Crystal	Space group	Case	Theory	Defect formation enthalpy ΔHf [eV]
Ba2Cu3O5	Cmmm, No. 65	neutral Cu vacancy (VCu) (site 2 of 2), 50-atom supercell, elemental reference states	r²SCAN	1.27
In5GaAl2As8	Pm	neutral In interstitial, 32-atom cell, from the pure elements	MACE-MPA-0 (machine-learned potential)	1.69